{"compound": "O vacancy next to 2 substitutional N on 2 neighboring O sites, near the interface of amorphous Al2O3 on amorphous InGa3Zn2O8", "system": "z = 0.3 Å into amorphous InGa3Zn2O8, with z = 0 at interface 1", "method": "HISS", "remark": "one site in one model; shallow levels aren't counted; involves a charge at which two N have bonded as N2 or its anion; the defect moves or rebonds away from this site; includes a wider rearrangement of the stack", "stable charge state q at EF = EV (amorphous InGa3Zn2O8) [e]": 6}
{"compound": "substitutional Ga on an Hf site near the amorphous HfO2/amorphous InGa3Zn2O8 interface", "system": "at a depth of 5.8 Å in amorphous HfO2 from interface 2, 7-fold coordinated by O", "method": "hybrid DFT (HSE06)", "remark": "one site in one model; shallow levels aren't counted; includes a wider rearrangement of the stack", "stable charge state q at EF = EV (amorphous InGa3Zn2O8) [e]": 1, "charge state of lowest formation energy at the conduction band minimum of amorphous InGa3Zn2O8 [e]": -1}